Simulation summary

## GaBP2 [P3m1], +2% biaxial strain in the (0001) plane
DFT-PBEsol results
shear modulus (Hill average): 76.55 GPa
Young's modulus (Hill average): 182.2 GPa
elastic constant C11: 191.5 GPa
elastic constant C12: 41.14 GPa
elastic constant C13: 34.40 GPa